Simulation summary

BaCaSn (Pnma), (001) surface, 4.8 Å film by PET-OMat-S (machine-learned potential) -> E_surf 0.40 J/m2
Ti2CO (110) surface (#141), 4.5 Å film by DFT (r2SCAN) -> E_surf 2.99 J/m2